DFT results

Task: estimate the r²SCAN result for a magnesium substitutional on indium complexed with a zinc substitutional on indium (Mg$_{\mathrm{In}}$–Zn$_{\mathrm{In}}$) in bixbyite indium(III) oxide (space group Ia$\bar{3}$) (q = 0, 6-fold coordinated In site, host In–O bond lengths 2.13–2.23 Å).
Answer: Q_In (Bader, single atom at r = 4.4 Å from the defect centre) 1.93 e, Q_O (Bader, single atom at r = 5.7 Å from the defect centre) -1.28 e and Q_O (Bader, single atom at r = 6.0 Å from the defect centre) -1.28 e